formula & method & smallest cross-interface atomic separation [Å] \\
\hline
cubic C(111) covered by fcc Ni(111) & r2SCAN+rVV10 & 1.93 \\